Calculated properties

According to r2SCAN meta-GGA, Li$_8$CdGa$_2$ (R$\bar{3}$m) has a N(E$_F$) of 0.34 per eV per atom. At the r2SCAN meta-GGA level, KLi$_4$Ag$_3$F$_{12}$ (Im$\bar{3}$) shows a N(E$_F$) of 0.76 per eV per atom. At the r2SCAN meta-GGA level, ZrMoB$_3$ (Cmcm) shows a N(E$_F$) of 0.24 per eV per atom. At the r2SCAN meta-GGA level, NiAu$_4$Zn$_2$ (I4/mmm) shows a N(E$_F$) of 0.22 per eV per atom. According to r2SCAN meta-GGA, Ca$_4$Pt$_3$Cu (Pmm2) has a N(E$_F$) of 0.27 per eV per atom. According to r2SCAN meta-GGA, NbFePt3 (C2/c) has a N(E$_F$) of 0.57 per eV per atom. At the r2SCAN meta-GGA level, Y$_6$Cu$_5$Au (Cmmm) shows a N(E$_F$) of 0.53 per eV per atom. At the r2SCAN meta-GGA level, Hf$_4$TiRh$_3$ (Pmmm) shows a N(E$_F$) of 0.66 per eV per atom. According to r2SCAN meta-GGA, YScZn (I4mm) has a N(E$_F$) of 0.83 per eV per atom. According to r2SCAN meta-GGA, Hf$_4$MnNiP$_2$ (Pm) has a N(E$_F$) of 0.41 per eV per atom. According to r2SCAN meta-GGA, La$_2$Pt$_9$Al$_{16}$ (Immm) has a N(E$_F$) of 0.24 per eV per atom. According to r2SCAN meta-GGA, Nb$_2$W$_3$Mo$_2$ (C2/m) has a N(E$_F$) of 0.45 per eV per atom. At the r2SCAN+rVV10 level, CeVSb$_3$ (Pbcm) shows a N(E$_F$) of 0.51 per eV per atom. According to r2SCAN meta-GGA, Sr$_2$IrPt$_3$Ge$_4$ (P$\bar{4}$m2) has a N(E$_F$) of 0.39 per eV per atom. According to r2SCAN meta-GGA, Tl$_2$Pb$_2$OsO$_6$ (C2/m) has a N(E$_F$) of 0.18 per eV per atom. At the r2SCAN meta-GGA level, Co$_5$Zn$_4$ (I4/mmm) shows a N(E$_F$) of 0.58 per eV per atom. At the r2SCAN meta-GGA level, CaNiAu (Imma) shows a N(E$_F$) of 0.39 per eV per atom. At the r2SCAN meta-GGA level, Cu$_3$Zn$_3$Ga (Cmmm) shows a N(E$_F$) of 0.24 per eV per atom. At the r2SCAN meta-GGA level, Ca$_2$Ir$_3$O$_9$ (Im$\bar{3}$) shows a N(E$_F$) of 0.23 per eV per atom. At the r2SCAN meta-GGA level, La$_3$Ru$_2$Sn$_7$ (Cmmm) shows a N(E$_F$) of 0.56 per eV per atom. According to r2SCAN meta-GGA, Y$_3$ZnAl$_3$Si$_2$ (P$\bar{6}$2m) has a N(E$_F$) of 0.38 per eV per atom. At the r2SCAN meta-GGA level, WNi9Ge2 (P4/mmm) shows a N(E$_F$) of 0.80 per eV per atom. At the r2SCAN meta-GGA level, Mn$_2$NiRh$_5$ (Pbam) shows a N(E$_F$) of 0.93 per eV per atom. According to r2SCAN meta-GGA, AgAu$_2$Zn$_6$ (C2/m) has a N(E$_F$) of 0.28 per eV per atom.